Compound & Symmetry & Case & Theory & Remark & Result \\
\hline
Mo & Im-3m & F-O pair (F off-centre on a vacant Mo site and interstitial O), 108-site supercell, 2.43 Å apart, sharing no host neighbours, F beside 5 Mo, O beside 5 Mo & DFT-r2SCAN & not checked against measurements; may include binding to the vacancy beside F; the interaction reaches far, so further shells and periodic images may matter & E$_b$ (positive if bound) 2.653 eV \\
cubic Al & Fm-3m, No. 225 & Mn_Al-N_i pair, 108-site supercell, pair separation 3.43 Å, 2 common host neighbors, N coordinated by 4 Al & RPBE on rescaled r2SCAN geometries & not checked against measurements; takes r2SCAN's k-mesh correction, which is too large for this functional; may not be converged with the k-mesh & E$_b$ (positive if bound) -0.060 eV \\
one Na atom on free-standing monolayer 1H-MoS2 with two S vacancies, one in each face and as close as they can be, at 2% biaxial tension & - & - & r2SCAN+rVV10 & this method missed its lab check & binding energy at the global-minimum site with respect to the free atom, positive if bound 2.59 eV; energy of the transition state for crossing the sheet, with the free atom as zero 2.21 eV; energy relative to bulk Na at its deepest site -1.46 eV; transition-state energy for passing through the sheet, relative to bulk Na 3.35 eV; energy of the lowest-energy site referenced to the adatom on the pristine sheet -0.77 eV; transition-state energy for passing through the sheet, relative to an adatom on the pristine sheet 4.04 eV \\
single Mo atom on free-standing ML h-BN with an B-rich 5-7 tilt grain boundary (B-B bonds, misorientation 21.8°) & - & - & rev-vdW-DF2 on r2SCAN+rVV10 geometries & the same calculation in r2SCAN+rVV10 missed its lab check & binding energy at the global-minimum site with respect to the free atom, positive if bound 0.73 eV; energy of the transition state for crossing the sheet, with the free atom as zero 1.63 eV; energy of the lowest-energy site referenced to the adatom on the pristine sheet -0.47 eV; transition-state energy for passing through the sheet, relative to an adatom on the pristine sheet 1.89 eV \\
hexagonal Ru & P6$_3$/mmc, No. 194 & Ti–Ti solute pair (both atoms on Ru lattice sites), separated by 3.76 Å, their lattice sites by 3.79 Å, 4 host atoms adjacent to both, 96-site supercell & PBEsol on rescaled r2SCAN geometries & the same calculation in r2SCAN missed its lab check on indium's pairs in Cu and Ag & E$_b$ (positive if bound) -0.048 eV \\
one Pt atom on free-standing monolayer 1H-MoSe2 with a vacancy of one Mo and all its six Se neighbours & - & - & r2SCAN+rVV10 & this method missed its lab check; the empty opening is metastable & binding energy at the global-minimum site with respect to the free atom, positive if bound 7.22 eV; energy relative to bulk Pt at its deepest site -1.11 eV; energy of the lowest-energy site referenced to the adatom on the pristine sheet -4.24 eV \\
one Cr atom on free-standing monolayer 1H-WSe2 with one Se vacancy in the upper face & - & - & rev-vdW-DF2 on r2SCAN+rVV10 geometries & the same calculation in r2SCAN+rVV10 missed its lab check & binding energy at the global-minimum site with respect to the free atom, positive if bound 2.72 eV; energy of the transition state for crossing the sheet, with the free atom as zero -0.17 eV; energy of the lowest-energy site referenced to the adatom on the pristine sheet -1.84 eV; transition-state energy for passing through the sheet, relative to an adatom on the pristine sheet 0.71 eV \\
cubic Cu & Fm-3m, No. 225 & Zr_Cu-N_i pair, 4.11 Å pair in a 108-site cell, 1 host atom common to both first shells, N–Cu coordination number 6 & DFT-r2SCAN & not checked against measurements; may not be converged with the k-mesh & E$_b$ (positive if bound) 0.012 eV \\